{"compound": "Y2CoAgSb2", "space_group": "R3m", "system": "Au substituting for Ag, 1 in 4", "method": "DFT-PBEsol", "cell parameter a [Å]": 4.552, "lattice constant c [Å]": 22.32, "avg. dopant–NN distance (8 neighbors) [Å]": 2.867, "relative change in volume per atom [%]": 0.072}
{"compound": "GeSi₂N₄", "space_group": "Cc, no. 9", "system": "neutral nitrogen antisite on the germanium site, 28-atom cell, μi = μi(pure element)", "method": "PET-OMat-S (machine-learned potential)", "energy of formation [eV]": 6.81}
{"compound": "zinc-blende GaN(110) surface", "system": "slab thickness = 6.4 Å", "expt.": "GaN (P63mc): ionisation energy = 7.5 eV (p-type; sum of electron affinity and band gap)", "method": "HSE06@PBE", "ionization energy [eV]": 6.69}
{"compound": "Ga₃PAsSb(100) surface", "space_group": "Imm2, no. 44", "system": "slab thickness = 8.1 Å", "method": "DFT (LDA)", "average nearest-neighbour interatomic distance [Å]": 2.406, "vertical distance between the film's topmost and bottommost nuclei [Å]": 6.646, "minimum atomic pair distance r_min [Å]": 2.313}
{"compound": "GaSc₂N₃(101̄0) surface", "space_group": "P3̄m1, no. 164", "system": "slab thickness = 5.5 Å", "method": "DFT (LDA)", "ionization energy [eV]": 5.68}
{"compound": "hexagonal GaInO₃(101̄0) surface", "system": "slab thickness = 8.6 Å", "expt.": "bulk GaInO3 (β-Ga2O3 type, C2/m): band gap = 3.3 eV (approximate)", "method": "DFT-PBE", "calculated minimum direct energy gap [eV]": 1.349}
{"compound": "NbS₂", "space_group": "P6₃/mmc, no. 194", "system": "free-standing 2D crystal, 1 ML", "method": "LDA (VWN)", "electronic DOS in a window of about ±0.2 eV centered on the Fermi energy [states/eV per atom]": 0.856}
{"compound": "AlIn₅Te₆", "system": "free-standing 2D crystal", "method": "DFT-PBEsol", "remark": "doubtful", "ionization energy [eV]": 5.39}
{"compound": "M'-YTaO4", "space_group": "P2/c", "system": "Lu substituting for Y, 1 in 4", "method": "AM05", "remark": "doubtful: it includes the strain energy of another functional's geometry", "ΔE_sub [eV]": -0.11}
{"compound": "CdBiO2Br", "space_group": "P21/m", "system": "(010) surface, 6.3 Å film", "method": "PBE+D3(BJ)", "ionization energy [eV]": 5.91}
{"compound": "B2 AlRu(110) surface", "space_group": "Pm3̄m, no. 221", "system": "slab thickness = 10.5 Å", "method": "DFT-PBE", "work function φ [eV]": 4.72}
{"compound": "Al₁₀CrW", "space_group": "P312, no. 149", "system": "zinc substitutional on aluminum (site 2 of 5), 1 in every 30 substituted", "method": "PET-OMAD-S (machine-learned potential)", "ΔE_sub [eV]": 0.49}